Calculated properties

a mean-field microkinetic model on optB88-vdW//rev-vdW-DF2 (worse than guessing on published processes) run on thermal ALD of WSi2 on Si-terminated tetragonal WSi2(112) from W(CH3)6, then SiH3N(CH3)2, doses: 10 Pa for 2 s then 100 Pa for 10 s, with 5 s purges (remark: this model missed its lab check; growth from the precursor alone may be false; the model has no sink for the precursor's carbon, so any that stays limits growth; saturation is unsure, as dense layers rebuild the surface; no growth of WSi2, with solid SiC favoured; that may be false, as this functional puts deposition too far uphill) finished: net Si atom uptake per ALD cycle at 100 °C = 0.00 atoms/nm², net W atom uptake per ALD cycle at 100 °C = 0.00 atoms/nm²
RPBE on rescaled r2SCAN geometries run on cubic Al [Fm3̄m], (111) cleavage through a layer of substitutional Os on Al sites, 3.63 Os per nm² or 1 per 4 primitive cells of the plane, neutral cell, cut between atomic planes 2.30 Å apart (remark: not checked against measurements) finished: W_sep(with Os) − W_sep(pure) per Os atom for rigid cleavage = 0.80 eV, peak cohesive stress in unrelaxed cleavage, approximated by the stress at r2SCAN's peak-stress opening = 14.5 GPa, relative change in cohesive strength vs. the pure crystal (estimated at the r2SCAN peak-stress separation) = 33.7 %
r2SCAN+rVV10 run on As(NMe2)3 adsorbed on bare Cu(111), coverage 1.14 per nm², intact finished: slab deformation energy = 0.12 eV, ΔE_def of the adsorbate = 0.55 eV, interaction energy of the deformed adsorbate and surface = -2.25 eV, Ec^nl contribution to E_ads = -0.88 eV
HSE06-D3(BJ)//r2SCAN+rVV10 run on amorphous Si3N4 with 4.3 F and 4.3 NH per nm², etch step F2(g) → F (on a further H) + F (on a further N), with the surface's N-H parted, which frees HF (the first reaction of F2 near the Si-N back bond of (*N)3SiF), at a site with one N that starts bonded to Si at 1.74, Si at 1.77 and Si at 1.79 Å, 1.16 nm² cell (remark: its edge-sharing tetrahedra may be unusually reactive; one patch of a glass that a learned potential made; one site of one small amorphous model; the surface is metastable, as it has a lower form) finished: computed Eg of the thin slab with adsorbed products, surface states included = 4.90 eV
RPBE//PBE0-D3(BJ) run on gas-phase reaction cyclo[C(CH2CH3)CH2CH2CH2CH] → cyclo[C(CH2)CH2CH2CH2CH] + CH3 finished: ΔH_298K of reaction = 267.2 kJ/mol
PBE0-D3(BJ) run on gaseous GaCl2(O2CH) finished: central-atom-to-ligand Ga-Cl distance = 2.107 Å, central-atom-to-ligand Ga-O distance = 1.989 Å, IAO atomic charge at the Ga center = 0.98 e, Q_Bader of the central Ga = 1.76 e
DD-r2SCAN run on wurtzite AlN, boron-on-aluminum substitution (BAl), in its lowest form at each charge (remark: not checked against measurements) finished: lowest eigenvalue of the elastic dipole tensor in charge state +1, with the Fermi level at the VBM (positive for lattice expansion) = -13.1 eV, intermediate principal value of the elastic dipole tensor (positive = expansive) for charge state +1, Fermi level at the VBM = -8.0 eV, maximum eigenvalue of the elastic dipole tensor Pij for q = +1 and EF = E_VBM (positive = expansive) = 1.2 eV
CCSD(T)//ωB97X-D3(BJ) run on gas-phase dissociative ionization e⁻ + acac → CH3C(O)CHCO⁺ + CH3 + 2 e⁻, parent molecule: the neutral radical of the acetylacetonato ligand (remark: not checked against measurements) finished: 0 K thermochemical threshold energy = 10.83 eV
r2SCAN on HSE06 geometries run on m-HfO₂, vacancy–titanium complex (VO–TiHf), charge -2, spin 1, on the O site with 4 Hf at a mean 2.20 Å, about C1 symmetry finished: summed spin population Σρ(Hf) = 0.20 electrons, summed spin population Σρ(O) = 0.29 electrons, summed spin population Σρ(Ti) = 1.51 electrons
rev-vdW-DF2//r2SCAN+rVV10 run on AsH₃ on fluorinated β-Ga₂O₃(010) (2.9 terminal F and 8.7 bridging F per nm²), coverage 0.73 per nm², intact (remark: not checked against measurements; the surface is metastable, as it has a lower form; a bond of the surface opens) finished: binding energy to the surface (negative if bound) = -1.04 eV
ωB97M-V//ωB97X-D3(BJ) run on dissociative electron ionisation of an isolated PH₂(OH) molecule into PH₂⁺, neutral OH and 2 outgoing electrons (remark: not checked against measurements) finished: 0 K thermochemical threshold energy = 13.50 eV
DFT (PBEsol) run on polar orthorhombic (Pca21) ZrO2 with Nd on 6.25% of the cation sites and compensating vacancies on 1.56% of the O sites, stress-free, one quasi-random Zr30Nd2O63 cell, uniform polarization reversal through the tetragonal structure (remark: the same calculation in r2SCAN+rVV10 missed its lab check; real films switch at far lower fields) finished: intrinsic Ec from the steepest slope of the path (forward) = 8.3 MV/cm, intrinsic coercive field for backward switching, from the steepest slope of the energy path = 4.4 MV/cm
DFT (r2SCAN) run on low-density a-InGaZnO₄ (ρ = 5.53 g/cm³), Zn atom (bonded to 4 O at 1.87 to 2.15 Å), defect-free, quenched sample 7 (remark: such values missed their lab check; a learned potential made the glass) finished: QCC C_Q for Zn-67 = -31.5 MHz, electric field gradient asymmetry parameter = 0.34
B3LYP-D4/C-PCM run on seventh transition state in the aqueous cleavage of the Si-N bond of Si(NHSiH3)2F-NHSiH3 (a cluster model of silicon nitride) by water (helped by H3PO4), 3 further explicit waters, etchant at 1 mol/L, associative path; at this point: H transfer finished: silicon–nitrogen separation along the bond to the leaving group = 2.001 Å, magnitude of the unstable-mode frequency = 916 1/cm
RPBE ΔSCF on r2SCAN+rVV10 geometries run on bare Ir(111) surface, Al atom (bonded to 2 C, and to 3 Ir of the surface) of intact adsorbed AlEt3, coverage 0.98 per nm² (remark: its lab check passed, but had no case like this; partly dissociated, with a bond stretched by over 18%; its calibration, in a metal, may not carry over) finished: binding energy Eb of the aluminum 2p3/2 level with respect to the Fermi energy after calibration to one experimental line = 72.86 eV
PBEsol on r2SCAN+rVV10 geometries run on Co_Zn at the 180° domain wall parallel to (213̄0) in hexagonal wurtzite ZnO, an IDB* with a kink every 2½ cells, whose step moves those kinks, charge 0, one defect per 89 Å² of wall (remark: not checked against measurements) finished: energy barrier for moving the defect-free domain wall over the same wall area = 0.482 eV
LAK ΔSCF on r2SCAN geometries run on amorphous In-Ga-Zn oxide (In:Ga:Zn = 1:1:2), Ga atom (neighbours O at 1.83, 1.88 and 1.89 Å; H at 1.55 Å; nearest metal In at 2.89 Å; 1.55 Å from the defect) at an O vacancy holding one H (charge -1; as H on metal; the missing O was bonded to 2 Ga and 1 Zn; nearest metals Ga at 1.6 Å, Zn at 2.0 Å, In at 3.0 Å, Zn at 3.2 Å and Zn at 3.4 Å) (remark: not checked against measurements; a learned potential made the glass; it may ionize in a larger cell; metals trap two of the electrons, and in HSE06 such forms are almost never as stable as charge +1; includes a lasting rearrangement of the glass; without the cell's charged background, about 0.2 eV higher per unit of positive charge) finished: Ga 2p core-level binding energy shift relative to the Ga average in the defect-free film = -0.29 eV
r2SCAN+rVV10 run on bare Ru(0001), gain peak (mostly the antisymmetric C-H stretch of CH3 bonded to N; the higher in wavenumber of 2 such) in the infrared difference spectrum (after less before, reacting groups only, field normal to the surface, 20 cm-1 line width) of the step Hf(NMe2)4 → Hf(NMe2)3* + NMe2*, 1.0 nm² cell (remark: such values missed their lab check in r2SCAN+rVV10; the product may have lower forms) finished: wave number (harmonic) = 3041 1/cm
PBEsol at r2SCAN's lattice run on α-Al₂O₃ [R3̄c], zirconium–carbon complex (ZrAl–CO), charge -1, C1 symmetry, local vibrational mode: the 2nd highest of 2 (remark: its lab check passed, but had no case like this; may lie within the host's longitudinal optical band) finished: wave number within the harmonic approximation = 903 1/cm
scalar-relativistic LDA run on isolated neutral V–Mn atom pair, lowest electronic state found, relative to the separate atoms (remark: not checked against measurements) finished: E_int at R = 0.2 Å = 10675.6 eV, E_int at R = 0.25 Å = 6539.4 eV, E_int at R = 0.3 Å = 4179.0 eV, E_int at R = 0.35 Å = 2798.9 eV, E_int at R = 0.4 Å = 1962.9 eV, E_int at R = 0.45 Å = 1429.4 eV
r2SCAN+rVV10 run on (3-aminopropyl)triethoxysilane adsorbed on amorphous SiO2 with 2.1 OSiMe3 and 2.1 OH per nm², coverage 0.69 per nm², intact (remark: distant slab atoms move, so it may depend on the cell's size; one small patch, and a learned potential made the glass; the surface is metastable, as it has a lower form) finished: q_ads (Bader, net) = 0.09 e, adsorption-induced change in vacuum level, ΔE_vac = -0.43 eV
DFT (r2SCAN) run on amorphous In-Ga-Zn oxide (In:Ga:Zn = 2:2:1), O atom (bonded to 3 In and 1 Zn; 2.64 Å from the defect) at interstitial H (charge -1; as H on metal; nearest metals In at 1.8 Å, In at 2.0 Å, Ga at 2.8 Å, In at 3.1 Å and Zn at 3.2 Å) (remark: not checked against measurements; a learned potential made the glass; usually not the lowest form at this charge; without the cell's charged background, about 0.2 eV higher per unit of positive charge; with the core hole its sign may differ) finished: initial-state contribution to the O 1s binding energy shift from the average over O atoms in the defect-free film = -0.25 eV, initial-state contribution to the O 1s binding energy shift, referenced to the same atom with no defect present = 0.18 eV
PBE0-D3(BJ)//ωB97X-D3(BJ) run on dissociative attachment of a free electron to CoOI (gas phase, products CoO⁻ and I) (remark: not checked against measurements; a ground state's spin is unsure) finished: 0 K thermochemical threshold energy = 1.37 eV
detailed balance with unit sticking on rev-vdW-DF2 run on NHNH adsorbed on N-terminated ε-TaN(10-11) (remark: this method missed its lab check on binding energies) finished: common logarithm of the desorption rate coefficient k_des in s⁻¹ at 200 °C = -29.9, common logarithm of the desorption rate coefficient k_des in s⁻¹ at 300 °C = -21.7, common logarithm of the desorption rate coefficient k_des in s⁻¹ at 400 °C = -15.9